Calculated properties

(10-10)-oriented Tm6FeSb2 surface (#189), outermost layer Tm, subsurface Sb | r2SCAN+rVV10 (remark: 4f moments left out) | μ_loc (topmost Fe atoms): 2.38 Bohr magnetons
(103)-oriented YMn2Ge2 surface (#139), outermost layer Mn, subsurface Ge | DFT-r2SCAN | μ_loc (topmost Mn atoms): 3.95 Bohr magnetons
brannerite-type MnV2O6 (C2/m), (10-1) surface, ending in O over O and VO | r2SCAN+U | μ_loc (topmost Mn atoms): 4.13 Bohr magnetons
(11-20)-oriented FeTi3S6 surface (#163), outermost layer S (out of 3 S), subsurface 2 S (out of 3 S), FeTi3, 3 S, 3 S and FeTi3 | DFT-r2SCAN | μ_loc (topmost Fe atoms): 3.03 Bohr magnetons
(102)-oriented GdBi2O4I surface (#123), outermost layer O, subsurface O and GdBi2I | DFT-r2SCAN | μ_loc (topmost Gd atoms): 6.86 Bohr magnetons
(0001)-oriented α-iron(III) oxide surface (#167), outermost layer Fe, subsurface 3 O | r2SCAN+U | μ_loc (topmost Fe atoms): 3.54 Bohr magnetons
Ru2CrSn (Fm-3m), (100) surface, ending in half a plane of Ru over CrSn | DFT-r2SCAN | μ_loc (topmost Cr atoms): 2.55 Bohr magnetons
(101)-oriented BaCrS2 surface (#129), outermost layer Ba, subsurface S | DFT-r2SCAN | μ_loc (topmost Cr atoms): 3.30 Bohr magnetons